DFT (PBE) gives a (11-20) slab of InBNAs (R3m) (5.2 Å film) (remark: doubtful: it includes the strain energy of another functional's geometry) a specific surface energy of 0.7 J/m^2.

DFT (PBEsol) predicts that the (001) surface of FeSi-type OsSi (P213) (9.6 Å film) (remark: doubtful: it includes the strain energy of another functional's geometry) has a specific surface energy of 3.0 J/m^2.

r2SCAN meta-GGA gives a (110) slab of zinc-blende CdS (18.7 Å film) (remark: doubtful: it includes the strain energy of another functional's geometry) a specific surface energy of 0.5 J/m^2.

DFT (PBE) predicts that a (100) slab of ordered Sn0.5Si0.5O2 (C2) (5.0 Å film) has a specific surface energy of 1.2 J/m^2.

r2SCAN meta-GGA gives a (010) slab of TiPdSi2 (titanium palladium silicide) (Pmc21) (14.3 Å film) a specific surface energy of 1.4 J/m^2.

r2SCAN meta-GGA gives a (100) slab of YScInN3 (yttrium scandium indium nitride) (Imm2) (10.0 Å film) a specific surface energy of 2.3 J/m^2.

MACE-MPA-0 (machine-learned potential) predicts that a (100) slab of WMo5 intermetallic (P2/m) (10.9 Å film) has a specific surface energy of 3.3 J/m^2.

DFT (PBEsol) predicts that a (11-20) slab of AgAuCuSn intermetallic (P3m1) (6.3 Å film) has a specific surface energy of 0.8 J/m^2.